With HISS, we obtain for an O vacancy with added N near the interface of amorphous SiO2 on amorphous InGaZnO4 (model 2) (2.3 Å into the amorphous InGaZnO4 from interface 1) (remark: one site in one model; a metastable level in HSE06; the glass itself may hold the carrier; includes a wider rearrangement of the stack; the same calculation in HSE06 missed its lab check) a defect level (+1/0) above EV of a-InGaZnO₄ of 2.63 eV.